Q: What does v2-sregTM give for Hf8B5C3 (I4/mmm)?
A: The DOS within ~0.4 eV of EF is 0.405 states/eV per atom.

Task: estimate the DFT (PBEsol) result for a Bi_Sn center in tetragonal ScPt9Sn2 (P4/mmm) (1/4 substitution).
Answer: DOS within ~0.4 eV of EF 0.422 states/eV per atom

Task: estimate the vdW-DF-cx result for tetragonal TiNbTe (P4/nmm).
Answer: DOS within ~0.4 eV of EF 0.763 states/eV per atom

Q: What does HSE06 hybrid DFT give for monoclinic CoPd7 (C2/m)?
A: The DOS within ~0.4 eV of EF is 0.509 states/eV per atom, the spin polarization near the Fermi level is -48.20 % and the maximum site-projected spin moment is 2.565 μ_B.